{"formula": "LiTi3Al4", "sg": "P4/mmm, #123", "xc": "PBEsol", "volume [Å³/atom]": 15.6}